Within r2SCAN with spin–orbit coupling, Ba2Cu2TeSF2 in P4mm is found to have a valence-band spin splitting Δ_v of 0.00 meV, a valence-band spin-splitting constant of 0.07 eV Å and a conduction-band spin splitting Δ_c of 0.00 meV.

Na2CuFeO4 in P2/m was studied in r2SCAN+U, where its V_zz(Cu) equals -1.11 ×10²¹ V/m², its Cu-site field-gradient asymmetry parameter equals 0.33, its Cu quadrupolar coupling constant C_Q (absolute value) equals 5.92 MHz, its max. NQR freq. (Cu) equals 3.01 MHz, its V_zz(Fe) equals 2.38 ×10²¹ V/m² and its Fe-site field-gradient asymmetry parameter equals 0.02.